{"formula": "low-density a-InGaZnO₄ (ρ = 4.75 g/cm³)", "case": "O atom (neighbours Ga at 1.80 Å (which has 4 O), Zn at 1.90 Å (4 O), Zn at 2.01 Å (4 O); 1.72 Å from the defect) at an O vacancy (charge +2; the missing O was bonded to 1 In, 1 Ga and 1 Zn; nearest metals Zn at 1.7 Å, In at 2.3 Å, Ga at 2.3 Å, Ga at 3.3 Å and Zn at 3.5 Å)", "xc": "DFT-r2SCAN", "remark": "such values missed their lab check; a learned potential made the glass", "¹⁷O quadrupolar coupling constant C_Q [MHz]": 5.48, "electric field gradient asymmetry parameter": 0.69}